Computed values

monoclinic C13H8O3S in C2/c, #15; r2SCAN+rVV10; distance to the next valence band 0.00 eV